Computed values

According to r²SCAN, AlCuTi2 (space group Cmmm, No. 65) (pressure: 4 GPa) has a lattice parameter a of 5.346 Å, a lattice parameter b of 7.660 Å, a unit cell dimension c of 2.862 Å, a crystal density of 5.278 g/cm³, a mean nearest-neighbour (NN) spacing of 2.673 Å and a shortest Cu nearest-neighbour distance of 2.673 Å.
According to GGA-PBEsol, CoCuNi (space group I4mm, No. 107) (under uniaxial strain of +1% in the [110] direction, other dimensions fixed) has a mean nearest-neighbour (NN) spacing of 2.431 Å, a shortest Cu nearest-neighbour distance of 2.477 Å and a longest Cu–neighbour distance in the first coordination sphere of 2.531 Å.
At the PET-OMat-S (machine-learned potential) level, PtNi6CuAl8 (space group Pmmm) (-1.5% uniaxial strain along [001]) shows a V/N of 12.5 Å^3/atom.
At the GGA-PBE level, a sheet of ZrSe2 (+2.4% uniaxial strain along a shortest lattice vector) shows an EA of 5.11 eV.
At the r²SCAN level, cubic SiV3 (biaxially strained by +1% in the (111) plane, cell otherwise fixed) (remark: without LO-TO splitting) shows a top zone-centre optical mode of 341 cm-1.
At the rVV10 level, ordered CdS0.5Se0.5 (space group Amm2, No. 38) shows a formation enthalpy of -0.44 eV per atom.
According to LDA, CdO2Sn (space group P4mm, No. 99) (remark: doubtful: it relaxed to a cell whose proportions differ from the given one's by over 8%) has a formation enthalpy of -1.29 eV per atom.
At the PBE0@PBE level, AlGa2InO6 (space group R3, No. 146) (biaxially strained by +1% in the (0001) plane, cell otherwise fixed) shows a calculated E_gap of 4.44 eV.
According to TPSS, CNNbTa (space group P3m1, No. 156) (lattice parameters set to TaMoCN values) has a density of states N(E) averaged over approximately EF ± 0.4 eV of 0.468 states/eV per atom.
According to optB88-vdW, NbSi4C5 (space group P3m1) (remark: doubtful: it includes the strain energy of another functional's geometry) has a formation enthalpy of -0.12 eV per atom.
According to SevenNet-0 (machine-learned potential), Cr2Tl (space group I4/mmm) (+0.5% uniaxial strain along [001]) has a lowest zone-centre optic mode frequency (negative when imaginary) of 84.46 cm-1.
According to MACE-MPA-0 (machine-learned potential), a sheet of I2Mg (uniaxial strain of +1.6% in the sheet plane, transverse to the shortest primitive vector, no Poisson relaxation) has a lowest zone-centre optic mode frequency (negative when imaginary) of 56.93 cm-1.
According to GGA-PBEsol, CoPd3Ni2 (space group Amm2) (+3% biaxial strain in the (001) plane, other dimensions held) has a mean nearest-neighbour (NN) spacing of 2.561 Å, a shortest Pd nearest-neighbour distance of 2.550 Å and a longest Pd–neighbour distance in the first coordination sphere of 2.728 Å.
According to LAK, InLa2Ni2 (space group P4/mbm, No. 127) (applied [110]–[001] shear of +4.5%) has a density of states N(E) averaged over approximately EF ± 0.2 eV of 0.670 states/eV per atom.
According to PET-OMat-S (machine-learned potential), AuNiS2 (space group R-3m) has a bulk modulus K of 86 GPa.
At the r²SCAN level, Fe3Li4NbO8 (space group C2/m, No. 12) shows a largest on-site spin moment of 3.920 Bohr magnetons.
According to PW91, CdMgO4Zn2 (space group Cm, No. 8) (+3% uniaxial strain parallel to [010]) has a V/N of 13.5 Å^3/atom.
At the PW91 level, Cl4CuNa3 (space group P-43m, No. 215) shows a formation enthalpy of -1.63 eV per atom.
At the GGA-PBEsol level, AlN3ScY (space group P3m1, No. 156) shows a V/N of 11.2 Å^3/atom.
According to rev-vdW-DF2, a sheet of CSSiSn (remark: doubtful) has an EA of 3.92 eV.
At the RPBE level, BOs2Sb (space group P2_1, No. 4) (lattice parameters set to Fe2BSb values) shows a calculated E_gap of 0.00 eV.
According to PBE+D3(BJ), BiSSbTe2 (space group R3m, No. 160) has a directionally averaged hole effective mass (harmonic mean) of 0.119 mₑ.
At the PBE+U level, LiEuPdSi2 (space group P4/nmm) shows a largest on-site spin moment of 6.690 Bohr magnetons.
At the LDA level, CdGe2O7Sn (space group C2, No. 5) shows a V/N of 12.7 Å^3/atom.